zirconium disilicide (Cmcm), Zn diffusion by exchange with a vacancy, substitutional on the Si site, bound to V_Si, lattice parameters c < a < b; PBEsol on r2SCAN geometries (remark: the same calculation in r2SCAN missed its lab check); diffusion activation energy at constant vacancy concentration 1.44 eV